Calculated properties

Calculations on carbon interstitial migration in RhSi (rhodium silicide) (Pnma) with DFT (r2SCAN) (remark: not checked against measurements) yield a 3D migration energy barrier E$_{m}$ without zero-point correction of 1.26 eV and a 3D migration energy barrier E$_{m}$ with zero-point correction of 1.24 eV. With DD-PBE0 on HSE06 geometries, we obtain for Y$_\text{Al}$-Y$_\text{Al}$ in sapphire (aluminium oxide) (charge -1, spin 1/2, about C1 symmetry, nucleus: Al with 6 O at 1.81 to 1.99 Å, 4.73 Å from the atom with the most spin) (remark: the isotropic part lacks core polarization) an a$_{iso}$(²⁷Al) of 42.7 MHz and a ²⁷Al anisotropic hyperfine constant b (A∥ = a + 2b) of 1.49 MHz. With PBEsol on r2SCAN geometries, we obtain for one impact of a neutral 35 eV Ar atom on reconstructed β-Si$_{3}$N$_{4}$(0001) surface, free of adsorbates (θ = 0°, aim point 0.1 Å from the topmost Si, impact parameter 0.10 Å to an Si 0.6 Å below the top and 1.66 Å to an N at the top, T = 0 K) (remark: not checked against measurements; one trajectory, not a mean) a permanent energy change of the relaxed substrate and any sputtered or scattered species at rest, referenced to the unbombarded substrate and free projectile of 1.04 eV. With LAK on r2SCAN geometries, we obtain for a Zn atom (bonded to 4 O at 1.88 to 2.03 Å) in amorphous oxide with a metal composition of In:Ga:Zn = 2:1:3 (pristine structure from quench run 4) (remark: such values missed their lab check; a learned potential made the glass) a nuclear quadrupole coupling constant C_Q of ⁶⁷Zn of -23.4 MHz. Calculations on the Ir$_\text{In}$ defect in AlIn$_{3}$As$_{4}$ (P$\bar{4}$3m) (chemically ordered alloy, elemental reservoirs (Δμ$_{i}$ = 0 for all species)) with rev-vdW-DF2 with HSE06 band edges (remark: not checked against measurements) yield a midgap formation energy of 1.93 eV and a preferred defect charge q with the electron chemical potential at mid-gap of 1 e. With r2SCAN+rVV10, we obtain for the band of the bend of CH bonded to two C and Ru (mixed with the skeletal bend at CH bonded to two C and Ru; the 5th highest in wavenumber of 7 such; one mode per cell) at the reacting site after the step aniline → NHPh* + H* (aniline dissociates at a bond to H) on uncovered (0001) face of ruthenium (slab model with a cell area of 1.0 nm²) (remark: not checked against measurements; the product may have lower forms) an IR intensity per cell with the field normal to the surface of 0.2 km/mol. With r2SCAN with semicore states, we obtain for a Zn atom (bonded to 4 O at 1.90 to 2.00 Å) in amorphous In-Ga-Zn oxide (In:Ga:Zn = 1:1:2) (defect-free, quenched sample 8) (remark: such values missed their lab check; a learned potential made the glass) a nuclear quadrupole coupling constant C_Q of ⁶⁷Zn of -11.3 MHz. With DFT (r2SCAN), we obtain for a single O vacancy in the near-interface region of an amorphous SiO$_{2}$/($\bar{2}$01)-oriented β-Ga$_{2}$O$_{3}$ structure (site with 4 Ga nearest neighbours, 6.1 Å into β-Ga$_{2}$O$_{3}$ from interface 1) (remark: one site in one model; not converged with the cell's size; the same calculation in HSE06 missed its lab check) an ε(+2/0) − E$_{VBM}$(β-Ga$_{2}$O$_{3}$) of 2.40 eV.